Calculated properties

RbRhS2 (R3m)
functional: BEEF-vdW
remark: without LO-TO splitting
highest Γ-point phonon frequency: 304 cm⁻¹

Pb2HfTiO6 (P4/mmm)
functional: MACE-MPA-0 (machine-learned potential)
remark: without LO-TO splitting
highest Γ-point phonon frequency: 718 cm⁻¹